Calculated properties

## Cs2HfBrCl5 in Cm, no. 8
r2SCAN results
volume per atom: 32.2 Å³/atom

## alpha-Mg3Bi2 in P-3m1, no. 164
r2SCAN+rVV10 results
formation energy per atom: -0.31 eV/atom
lab value: formation enthalpy = -36.5 kcal/mol, or -0.317 eV/atom

## SrC4O4 in P4/m
r2SCAN+rVV10 results
static εr: 7.8

## Pb2GeS4 in P21
r2SCAN+rVV10 results
formation energy per atom: -0.58 eV/atom

## LiGa2 in Pmma, no. 51
r2SCAN results
theoretical density: 4.82 g/cm3
energy of cohesion: 2.68 eV/atom
DOS at the Fermi level: 0.16 per eV per atom

## Sm2Ti2O7 in P21
r2SCAN, of the electrons alone, at long wavelengths results
refraction index: 2.245
birefringence Δn: 0.100

## ordered Hg0.5Zn0.5Cl2 in I-4, no. 82
the Bethe-Salpeter equation (on r2SCAN's bands) results
S1 exciton binding energy (BSE): 0.742 eV
energy offset ΔE of the lowest optically bright exciton from the lowest singlet state: 0.000 meV
total oscillator strength per unit volume of the lowest-energy bright exciton: 1.36 per nm³
ΔEST: 472.7 meV

## Fe4ZnB4 in P-4m2, no. 115
r2SCAN results
magnetic moment: 0.85 μ_B/atom

## LaCuCd (11-21) surface in P-62m, no. 189
PBEsol results
E_surf: 0.99 J/m²

## Tl2Sb in I4/mmm
r2SCAN results
theoretical density: 9.48 g/cm3
energy above the lowest-energy combination of other phases: 63 meV per atom
energy of cohesion: 2.21 eV/atom
DOS at the Fermi level: 0.31 per eV per atom

## LiAcSb2Te in P4/nmm, no. 129
r2SCAN+rVV10 results
hyperbolic bandwidth: 1.08 eV
C*: 24
lightness index L*: 75
a*: -3
b*: 24
minimum principal-axis plasma energy ħω_p,min: 0.87 eV

## AlSiAs in Pnma, no. 62
HSE06+D3 results
calculated Eg (direct): 1.41 eV
theoretical density: 3.34 g/cm3